Computed values

1. cubic BeBi₃PS₄ (P4̄3m): DFT (PBE) ΔE_f -0.2 eV atom⁻¹
2. β-MoSi2 (P6222): DFT (PBEsol) ΔE_f -0.6 eV atom⁻¹ [measured: MoSi2 (I4/mmm): formation enthalpy -131.9 kJ/mol (298 K)]
3. cubic In₂CO (Fd3̄m): MACE-MPA-0 (machine-learned potential) ΔE_f 0.0 eV atom⁻¹
4. rhombohedral BiTiO₃ (R3̄c): WC (remark: doubtful: it includes the strain energy of another functional's geometry) ΔE_f -2.1 eV atom⁻¹